the reaction Ni(CH2CHCH2)2(g) + 3 N2H4(g) → Ni(s) + 6 HCN(g) + 8 H2(g) by ωB97M-V with measured sublimation enthalpies (remark: this method missed its lab check) => ΔH_298K for the reaction 3.47 eV